DFT results

formula, symmetry, case, theory, remark, result
one Ag adatom at the triangular-microfaceted B step of the Al(111) surface, -, -, transition-state theory on r2SCAN+rVV10, this method missed its lab check on barriers, periphery-diffusion hopping rate per path along the foot of the step at 25 °C 25000 s⁻¹; periphery-diffusion hopping rate per path along the foot of the step at 100 °C 970000 s⁻¹; periphery-diffusion hopping rate per path along the foot of the step at 250 °C 6.4e+07 s⁻¹; periphery-diffusion hopping rate per path along the foot of the step at 400 °C 6.5e+08 s⁻¹
α-quartz SiO2, P3221, "C on O's site next to a vacancy of O, net spin 2 μB at charge 0 and 1 μB at charge -1", HISS + one-dimensional multiphonon theory with HSE06 coupling, "the spin is unsure; from an extrapolated curve; such values missed their lab check badly, and real capture can be far faster", electron capture cross section by direct multiphonon emission at 300 K for the defect in charge state 0 1.3e-24 cm²